Simulation summary

| Crystal | Symmetry | System | Theory | Result |
|---|---|---|---|---|
| SnCuRhHf | No. 216 | (111) slab, outermost layer Sn, subsurface Rh and, on the other side, outermost layer Cu, subsurface Hf | r²SCAN | mean surface energy 1.58 J/m²; mean tensile surface stress averaged over directions 1.3 N/m |
| TlPdEr | No. 189 | (11-21) slab, outermost layer half a layer of Pd, subsurface Tl and, on the other side, outermost layer half a layer of Pd, subsurface 2 Pd | r²SCAN | mean surface energy 1.10 J/m²; mean tensile surface stress averaged over directions 1.0 N/m |
| InAu3Ca3 | No. 62 | (100) slab, outermost layer Ca, subsurface In and, on the other side, outermost layer Ca, subsurface Ca and Au | r²SCAN | mean surface energy 0.83 J/m²; mean tensile surface stress averaged over directions 0.8 N/m |
| BaFeTeO6 | C2 | (001) surface, ending in half a plane of Ba over O | r²SCAN | mean surface energy 0.88 J/m²; filled surface states above valence top 0.20 eV; mean tensile surface stress averaged over directions -0.5 N/m |
| Be12Au | No. 139 | (101) slab, outermost layer Be, subsurface Be and 4 Be and, on the other side, outermost layer AuBe4, subsurface Be | r²SCAN | mean surface energy 1.20 J/m²; mean tensile surface stress averaged over directions 2.2 N/m |
| Ga4Sr2Ba | No. 71 | (011) slab, outermost layer Ba, subsurface Sr and, on the other side, outermost layer Sr, subsurface Ga | r²SCAN | mean surface energy 0.76 J/m²; mean tensile surface stress averaged over directions 0.2 N/m |
| C45H27EuO6 | P1 | (01-1) surface, ending in H over H (out of H2C), 2 C (out of 3 C), H, 2 C, H2C (out of H3C) and 2 C and, on the other side, ending in H (out of H3C) over H, C, C (out of 3 C), H, HC (out of H2C) and HC | r2SCAN+rVV10 | mean surface energy 0.080 J/m²; mean tensile surface stress averaged over directions 0.0 N/m |
| IrMnZr | No. 74 | (011) slab, outermost layer 0.75 Zr (out of Zr), subsurface Ir and, on the other side, outermost layer 0.25 Zr (out of Zr), subsurface Mn2Ir | r²SCAN | mean surface energy 2.37 J/m²; mean tensile surface stress averaged over directions 1.4 N/m |